Calculated properties

Task: estimate the PBE+D3(BJ) result for a two-dimensional crystal of BiInSb2Te6 in #8 (2 layers).
Answer: mean NN distance 2.997 Å, thickness between the outermost atoms 17.44 Å and mean layer spacing 10.02 Å

Task: estimate the PBE result for a (001)-oriented surface of MoSBr in #216 (5.0 Å film).
Answer: mean NN distance 2.462 Å, slab thickness between the outermost nuclei 2.798 Å and closest atom–atom distance 2.336 Å

Task: estimate the r2SCAN result for a (11-20)-oriented surface of CdZnSSe in #160 (8.0 Å film).
Answer: mean NN distance 2.412 Å, slab thickness between the outermost nuclei 7.088 Å and closest atom–atom distance 2.258 Å

Task: estimate the PBEsol result for a (100)-oriented surface of ordered W0.5Mo0.5 in #65 (6.3 Å film).
Answer: mean NN distance 2.592 Å, slab thickness between the outermost nuclei 4.399 Å and closest atom–atom distance 2.589 Å